harmonic transition-state theory on optB88-vdW//rev-vdW-DF2 run on H-transfer step from adsorbed Ir(CH2CHCH2)3 to the Ir(111) surface, Ir(CH2CHCH2)3* → Ir(CH2CHCH2)2(CH2CHCH)* + H* (remark: the same calculation in rev-vdW-DF2 missed its lab check on barriers; the barrier may be too low, as DFT didn't follow the whole path; no saddle, as the path falls straight to the products) finished: log10(k_f/s⁻¹) at 200 °C = 9.0, log10(k_f/s⁻¹) at 300 °C = 9.5, log10(k_f/s⁻¹) at 400 °C = 9.9, log10(k_rev/s⁻¹) at 300 °C, per site at unit coverages = -12.2, log10 of the reaction probability per gas-surface collision at 300 °C = 0.0
harmonic transition-state theory on rev-vdW-DF2 run on the reaction Mo(N(CH3)2)4* + H* → Mo(N(CH3)2)3* + HN(CH3)2* on Mo(321) (remark: this method missed its lab check on barriers; the barrier may be far too high, as the path may not begin at the reactant's lowest pose; only an estimate, as no saddle converged; further bonds break past the saddle) finished: lg(k_f/s⁻¹) at 200 °C, site-normalised, unit coverages = 3.6, lg(k_f/s⁻¹) at 300 °C, site-normalised, unit coverages = 5.2, lg(k_f/s⁻¹) at 400 °C, site-normalised, unit coverages = 6.3, log10(k_rev/s⁻¹) at 300 °C, per site at unit coverages = -3.6
harmonic transition-state theory on rev-vdW-DF2 run on decomposition of adsorbed MoOCl to adsorbed MoO and adsorbed Cl on the silicon-terminated (10-11) face of hexagonal MoSi2 (remark: this method missed its lab check on barriers) finished: log10(k_f/s⁻¹) at 200 °C = 3.0, log10(k_f/s⁻¹) at 300 °C = 4.7, log10(k_f/s⁻¹) at 400 °C = 5.9, log10(k_rev/s⁻¹) at 300 °C, per site at unit coverages = 7.3
harmonic transition-state theory on r2SCAN+rVV10//rev-vdW-DF2 run on the reaction CH3NC(CH3)NCH2* → CH3NC(CH3)NCH* + H* on Ru(10-11) (remark: the same calculation in rev-vdW-DF2 missed its lab check on barriers) finished: log10(k_f/s⁻¹) at 200 °C = 11.0, log10(k_f/s⁻¹) at 300 °C = 11.3, log10(k_f/s⁻¹) at 400 °C = 11.6, log10(k_rev/s⁻¹) at 300 °C, per site at unit coverages = 5.5, log10 of the reaction probability per gas-surface collision at 300 °C = 0.0
harmonic transition-state theory on r2SCAN+rVV10//rev-vdW-DF2 run on H2 dissociation (H2* → 2 H*) on Rh(111) with 3.0 preadsorbed CH2CHCH2 per nm², 1.01 nm² of surface per periodic cell (remark: the same calculation in rev-vdW-DF2 missed its lab check on clean surfaces' barriers; an adsorbed state may be short-lived; it may split as it lands; the slab's lower magnetic state isn't used) finished: log10(k_f/s⁻¹) at 200 °C = 13.0, log10(k_f/s⁻¹) at 300 °C = 13.0, log10(k_f/s⁻¹) at 400 °C = 13.0
harmonic transition-state theory on optB88-vdW//rev-vdW-DF2 run on reaction Al(hfac)Cl2* → AlCl2* + hfac* on Al-terminated θ-CuAl2(001), hfac: hexafluoroacetylacetonate (remark: the same calculation in rev-vdW-DF2 missed its lab check on barriers; DFT didn't follow the whole path) finished: log10(k_f/s⁻¹) at 200 °C = 3.7, log10(k_f/s⁻¹) at 300 °C = 5.5, log10(k_f/s⁻¹) at 400 °C = 6.7, log10 of the reaction probability per gas-surface collision at 300 °C = 0.0
harmonic transition-state theory on optB88-vdW//rev-vdW-DF2 run on H-transfer step from adsorbed CH3CHCH to the Cu(111) surface, CH3CHCH* → CH2CHCH* + H* (remark: the same calculation in rev-vdW-DF2 missed its lab check on barriers) finished: log10(k_f/s⁻¹) at 200 °C = 0.8, log10(k_f/s⁻¹) at 300 °C = 2.8, log10(k_f/s⁻¹) at 400 °C = 4.2, log10(k_rev/s⁻¹) at 300 °C, per site at unit coverages = 7.6
harmonic transition-state theory on RPBE//rev-vdW-DF2 run on reaction Ti(N(CH3)2)2(NH3)Cl* → Ti(N(CH3)2)2(HCl)(NH2)* on N/Ti-terminated TiN(100) finished: log10(k_f/s⁻¹) at 200 °C = -2.6, log10(k_f/s⁻¹) at 300 °C = 0.2, log10(k_f/s⁻¹) at 400 °C = 2.3
harmonic transition-state theory on optB88-vdW//rev-vdW-DF2 run on CH3NCH* → CH3N* + CH* on TiSi2(021) (C49, Si-term., a < c < b) (remark: the same calculation in rev-vdW-DF2 missed its lab check on barriers) finished: log10(k_f/s⁻¹) at 200 °C = 6.2, log10(k_f/s⁻¹) at 300 °C = 7.3, log10(k_f/s⁻¹) at 400 °C = 8.2, log10(k_rev/s⁻¹) at 300 °C, per site at unit coverages = -2.5
harmonic transition-state theory on RPBE//rev-vdW-DF2 run on surface reaction Al(CH3)2F* → Al(CH3)2* + F* on the Al-terminated γ-TiAl(110) surface finished: log10(k_f/s⁻¹) at 200 °C = 8.0, log10(k_f/s⁻¹) at 300 °C = 8.9, log10(k_f/s⁻¹) at 400 °C = 9.5, log10(k_rev/s⁻¹) at 300 °C, per site at unit coverages = 12.5, log10 of the reaction probability per gas-surface collision at 300 °C = -3.8
harmonic transition-state theory on optB88-vdW//rev-vdW-DF2 run on the reaction MoOBr2* → MoBr2* + O* on Mo/N-terminated β-Mo2N(001) (remark: the same calculation in rev-vdW-DF2 missed its lab check on barriers) finished: log10(k_f/s⁻¹) at 200 °C = 5.0, log10(k_f/s⁻¹) at 300 °C = 6.4, log10(k_f/s⁻¹) at 400 °C = 7.3, log10(k_rev/s⁻¹) at 300 °C, per site at unit coverages = 7.6
harmonic transition-state theory on RPBE//rev-vdW-DF2 run on Ta(CH3O)2(NH)* + CH3OH* formation from Ta(CH3OH)(CH3O)2(NH)* on the (10-11) plane of ε-TaN with a terminating N layer finished: log10(k_f/s⁻¹) at 200 °C = 10.5, log10(k_f/s⁻¹) at 300 °C = 11.1, log10(k_f/s⁻¹) at 400 °C = 11.6, log10(k_rev/s⁻¹) at 300 °C, per site at unit coverages = 3.8